ScYLu2O6 (space group R32), at 4.5 gigapascals | PBEsol | volume 12.8 Å³/atom
Ga4TeSe2S (space group R3m), +1.2% biaxial strain in the (0001) plane | PBE+D3(BJ) | strain normal to the (0001) plane -0.841 %
TiWO5 (space group I4mm) | PBE (remark: doubtful) | mean electron mass 0.39 m_e
MgGeO3 (space group R32), biaxial ε_∥ = -1.6%, (11-20) plane | MACE-MPA-0 (machine-learned potential) | energy relative to the unstrained cell 5.337 meV/atom | mean in-plane stress, positive in tension -5.496 GPa